DFT results

- Rh2Cd5 [Pbam]: r²SCAN DOS(E_F) 0.40 per eV per atom
- ScZrRuRh [F-43m]: r²SCAN DOS(E_F) 0.33 per eV per atom
- Y3CuGa3 [C2/m]: r²SCAN DOS(E_F) 0.45 per eV per atom
- Y7Pd2S2 [Imm2]: r²SCAN DOS(E_F) 0.75 per eV per atom
- Heusler Co2MnGa [Fm-3m]: r²SCAN DOS(E_F) 0.60 per eV per atom
- Ba3YIr2O9 [P-3m1]: r²SCAN DOS(E_F) 0.21 per eV per atom
- Mg3Ni2Ga3 [Cmcm]: r²SCAN DOS(E_F) 0.38 per eV per atom
- K3NaHg2F9 [P-3m1]: r²SCAN DOS(E_F) 0.16 per eV per atom
- Hf4AlSi [I422]: r²SCAN DOS(E_F) 0.62 per eV per atom
- Sr2Zn3In6 [P-62m]: r²SCAN DOS(E_F) 0.29 per eV per atom
- Y2IrGa3 [P63/mmc]: r²SCAN DOS(E_F) 0.24 per eV per atom
- MgPd8Cu2 [C2/m]: r²SCAN DOS(E_F) 0.96 per eV per atom
- CaZnBi2 [I4/mmm]: r2SCAN+rVV10 DOS(E_F) 0.17 per eV per atom
- Ta4CoC2 [Cmcm]: r²SCAN DOS(E_F) 0.52 per eV per atom
- SrCaZn4 [F-43m]: r²SCAN DOS(E_F) 0.58 per eV per atom
- NaSr3PtO6 [R-3c]: r²SCAN DOS(E_F) 0.42 per eV per atom
- TmNiP [P63/mmc]: r²SCAN DOS(E_F) 0.40 per eV per atom
- Zr3N2 [R-3m]: r²SCAN DOS(E_F) 0.40 per eV per atom
- Hf3Zr3CuSb2 [P-62m]: r²SCAN DOS(E_F) 0.63 per eV per atom
- YAuGa5 [P4/mmm]: r²SCAN DOS(E_F) 0.32 per eV per atom
- Mg5Rh6Ge [Immm]: r²SCAN DOS(E_F) 0.36 per eV per atom
- NiPdAl2 [P4/mmm]: r²SCAN DOS(E_F) 0.34 per eV per atom
- Y2Ni [Cmc21]: r²SCAN DOS(E_F) 0.97 per eV per atom
- Ni5GaP [P4/mmm]: r²SCAN DOS(E_F) 0.14 per eV per atom